DFT results

CuNiIr (P3m1, #156), in the CoNiCu lattice by PBEsol+DMFT -> largest paramagnetic-state d-shell local moment at long times 0.208 μB, largest instantaneous d-shell magnetic moment 1.032 μB, quasiparticle mass enhancement 1/Z 1.440
LiRh2Si2 (P4/mbm, #127), in the Rh2PdSi2 lattice by HSE06 -> electronic DOS in a window of about ±0.2 eV centered on the Fermi energy 0.173 states/eV per atom
NbRh2 (Cmcm) by PBEsol -> computed E_gap 0.00 eV
FeRh4 (I4/m, #87) by v2-sregTM (remark: not the ground state) -> net magnetic moment μ 0.73 μ_B/atom
double perovskite MgBa2TeO6 by HSE06 -> average volume per atom 13.4 Å^3/atom
MgTiF6 (Fm-3m) by LDA -> lowest optical phonon frequency at Γ (imaginary shown as negative) 26.88 cm^-1
anatase-type ZrO2, under biaxial strain of -1.2% in the (110) plane by r2SCAN -> lowest optical phonon frequency at Γ (imaginary shown as negative) 125.0 cm^-1, mean phonon thermal conductivity κph at a temperature of 300 K 15.35 W/mK, lattice thermal conductivity perpendicular to the c axis at 300 K 18.47 W/mK, c-axis component of the lattice thermal conductivity tensor at 300 K 9.098 W/mK, Tr(κL)/3 at 300 K with zero isotopic mass variance 15.51 W/mK [observed: unstrained ZrO2 (cubic, Fm-3m): thermal conductivity = 2 W/(m K) (ceramic); unstrained ZrO2 (phase not stated): thermal conductivity = 2.1 W/(m K) (ceramic, 298 K), thermal conductivity = 1.97 W/(m K)]
Zn3Mg2S5 (R3m, #160), strained +2.25% in shear between [1-100] and [11-20] by PBEsol -> lowest optical phonon frequency at Γ (imaginary shown as negative) 44.49 cm^-1
CuHfSc2 (P4/mmm, #123) by r2SCAN -> basal-plane ρe-ph at 300 K 42.16 micro-ohm cm, c-axis electron-phonon resistivity at 300 K 75.76 micro-ohm cm, electron-phonon coupling strength λ 0.605, 300 K electron mean free path 2.671 nm
K3ClBr2 (P-3m1, #164) by PBEsol+SOC (remark: without LO-TO splitting) -> highest optical phonon frequency at Γ 165 cm^-1
Al6GaP4As3 (R3m) by HISS -> computed min. direct gap 2.969 eV
HfReSn2S8 (C2/m) by PBEsol -> average volume per atom 22.3 Å^3/atom
ZrBaAs2O8 (P-3, #147) by MACE-MPA-0+D3(BJ) (machine-learned potential) -> C44 26.34 GPa, VRH Poisson's ratio 0.252, polycrystalline P-wave velocity 3.810 km s⁻¹, transverse wave speed cT in a polycrystalline solid 2.194 km s⁻¹, elastic Debye temperature θD 289.4 K
Ga4N3As (P3m1, #156), under uniaxial strain of +3% in the [1-100] direction, other dimensions fixed by r2SCAN+SOC -> computed E_gap 0.00 eV
Pt4Ti3 (I4/mmm, #139), -1.6% uniaxial strain parallel to [100] by r2SCAN (remark: without LO-TO splitting) -> highest optical phonon frequency at Γ 271 cm^-1
RuTa (Cmmm, #65) by PBEsol -> electronic DOS in a window of about ±0.2 eV centered on the Fermi energy 0.863 states/eV per atom, avg. Fermi velocity vF 4.497 10⁵ m/s, polarization-averaged intraband plasma energy 6.018 eV, (ρλ)_avg over directions 7.101 10⁻¹⁶ Ω m²
Ba4SbICl4 (Cm) by PBEsol (remark: without LO-TO splitting) -> highest optical phonon frequency at Γ 188 cm^-1
PdRaBr6 (R-3m, #166) by r2SCAN -> computed E_gap 0.31 eV
MnCoCaGe2 (I-4m2, #119), under biaxial strain of +1.5% in the (001) plane by r2SCAN -> electronic DOS in a window of about ±0.2 eV centered on the Fermi energy 0.687 states/eV per atom, electron spin polarization in an energy window around EF -27.74 %, largest on-site spin moment 3.636 μB, strain energy 8.373 meV atom⁻¹, ⟨σ∥⟩ (tension positive) 3.015 GPa
Ca2CN2Cl2 (C2/m, #12) by N12 -> lowest optical phonon frequency at Γ (imaginary shown as negative) 126.1 cm^-1, average high-frequency dielectric constant 3.237, n∞ (orientational average) 1.799
PbCdF6 (R-3, #148), under biaxial strain of +1.5% in the (0001) plane by DD-RSH-CAM -> computed min. direct gap 7.572 eV
ScBi2S4Br (C2/m) by LDA (remark: doubtful: it includes the strain energy of another functional's geometry) -> heat of formation -1.05 eV atom⁻¹
EuSb2O4I (P4/mmm, #123) by r2SCAN -> average volume per atom 18.0 Å^3/atom
Al2BP2As (I-4m2) by PET-OMat-S (machine-learned potential) -> bulk modulus B0 93 GPa
Zn3Pt2Rh (P4/mmm, #123) by PBEsol -> heat of formation -0.51 eV atom⁻¹
AlMn (P4/mmm, #123), under an applied pressure of 10 GPa by WC -> net magnetic moment μ 0.89 μ_B/atom
PtTa (Pmma, #51) by PBEsol (remark: without LO-TO splitting) -> highest optical phonon frequency at Γ 181 cm^-1
GaAl4CuO8 (R3m, #160) by r2SCAN -> average volume per atom 9.4 Å^3/atom
Ga2In3P4Sb (R3m, #160), +1.6% (0001) biaxial strain, out-of-plane dimension fixed by GFN1-xTB (tight binding) -> strain energy 5.479 meV atom⁻¹, ⟨σ∥⟩ (tension positive) 2.049 GPa
Zn2HgTe3 (C222_1, #20) by PET-OMat-S (machine-learned potential) -> average volume per atom 31.8 Å^3/atom
Ga2InTi3 (P4/mmm, #123) by PBEsol (remark: without LO-TO splitting) -> highest optical phonon frequency at Γ 266 cm^-1
Mo8Si3Ge (P422, #89) by PET-MAD-S 1.6 (machine-learned potential) -> polycrystalline shear modulus in the Voigt-Reuss-Hill approximation 116.6 GPa, Hill Young's modulus EH 294.6 GPa, max. Γ phonon freq. (computed cell) 455.6 cm^-1, ΔH_mix relative to Mo2Si (I4/mcm) and Mo2Ge (I4/mcm) 1.403 meV atom⁻¹, VRH Poisson's ratio 0.264, polycrystalline P-wave velocity 6.426 km s⁻¹